Simulation summary

| Formula | Case | Functional | Remark | Result |
|---|---|---|---|---|
| free-standing rutile (P42/mnm) TiO2(110) slab with 4 cation layers | 2×1 cell, with 1 × (3 O replaced by 2 N) on each face per 38 Å² cell | r2SCAN+rVV10 | not checked against measurements | effective coordination number in cation layer 1 from the surface, averaged over both faces 4.5; effective coordination number in cation layer 2 from the surface, averaged over both faces 5.8 |
| a free-standing (210) film of 12 cation layers cut from antipolar orthorhombic (Pbca) ZrO2 | indexed on a 10.1 × 5.3 × 5.1 Å cell, bare | r2SCAN+rVV10 | not checked against measurements | effective coordination number in cation layer 1 from the surface, averaged over both faces 5.3; effective coordination number in cation layer 2 from the surface, averaged over both faces 6.7; effective coordination number in cation layer 3 from the surface, averaged over both faces 6.9; effective coordination number in cation layer 4 from the surface, averaged over both faces 6.8; effective coordination number in cation layer 5 from the surface, averaged over both faces 6.9; effective coordination number in cation layer 6 from the surface, averaged over both faces 6.8 |
| a free-standing (0001) film of 6 cation layers cut from wurtzite (P63mc) AlN | 2×2 cell, with 1 × (F⁻ added on the positive face and H⁺ added on the negative face) per 33 Å² cell, faces named by its polarization as cut | r2SCAN+rVV10 | not checked against measurements; the film left that phase as it relaxed, and what it became depends on the search | eff. coordination no., cation layer 1 from the positive-polarization side 3.5; eff. coordination no., cation layer 2 from the positive-polarization side 3.9; eff. coordination no., cation layer 3 from the positive-polarization side 3.9; eff. coordination no., cation layer 4 from the positive-polarization side 3.9; eff. coordination no., cation layer 5 from the positive-polarization side 3.9; eff. coordination no., cation layer 6 from the positive-polarization side 3.6 |
| a free-standing (100) film of 6 cation layers cut from cubic (Fm-3m) HfO2 | with 2 H2O taken up on each face per 25 Å² cell | r2SCAN+rVV10 | not checked against measurements; the film left that phase as it relaxed, and what it became depends on the search; sensitive to the arrangement of H | layer-resolved ECoN, cation layer 1 from the higher-E_vac surface 6.8; layer-resolved ECoN, cation layer 2 from the higher-E_vac surface 6.8; layer-resolved ECoN, cation layer 3 from the higher-E_vac surface 6.8; layer-resolved ECoN, cation layer 4 from the higher-E_vac surface 6.8; layer-resolved ECoN, cation layer 5 from the higher-E_vac surface 6.7; layer-resolved ECoN, cation layer 6 from the higher-E_vac surface 6.5 |